crystal; space group; case; method; remark; isotropic ²⁷Al hyperfine coupling a [MHz]; axial ²⁷Al hyperfine coupling b (A∥ = a + 2b) [MHz]
alpha-alumina; -; silicon atom occupying an aluminum lattice site complexed with an interstitial hydrogen atom, charge -1, spin 1/2, about C3 symmetry, nucleus: Al with 6 O at 1.88 to 1.96 Å, 3.1 Å from the atom with the most spin; PBEsol on HSE06 geometries; the isotropic part lacks core polarization; -5.40; 0.80
wurtzite AlN; P63mc; interstitial N, charge 0, spin 1/2, about Cs symmetry, nucleus: Al with 4 N at 1.83 to 1.88 Å, 1.83 Å from the atom with the most spin; PBEsol on HSE06 geometries; the isotropic part lacks core polarization; -20.2; 0.61